Computed values

At the r2SCAN+D3(BJ) level, the (110) surface of C54 TiSi₂ (Fddd) (film 4.1 angstroms in thickness) shows a density of states within about 0.2 eV of the Fermi energy of 0.372 states/eV per atom. At the r²SCAN level, a neutral Te vacancy in UBiTe (P4/nmm) (24-atom cell) shows a density of states within about 0.4 eV of the Fermi energy of 0.847 states/eV per atom, a spin polarization ratio near the Fermi energy of 70.72 %, a net spin magnetisation per cell of 23.73 μ_B and a largest local magnetic moment (spin contribution) of 2.805 μ_B. At the mBEEF level, the (110) surface of Fe₂IrAl₃ (P4/mmm) (film 4.1 angstroms in thickness) (remark: doubtful: it includes the strain energy of another functional's geometry) shows a surface formation energy of 1.9 J m-2. At the HISS level, AlSnS2 (R-3m) shows a density of states within about 0.2 eV of the Fermi energy of 0.142 states/eV per atom.